single-layer AlTe with a GaSe-type structure stacked on polar single-layer α-In2Se3, 1×1 on 1×1 cells, the polar layer strained to fit by r2SCAN+rVV10 (remark: not checked against measurements) -> biaxial strain of the α-In2Se3 layer 1.23 %, magnitude of the electrostatic potential step across a lone α-In2Se3 layer on this lattice 1.339 V, biaxial strain of the GaSe-type AlTe layer 0.00 %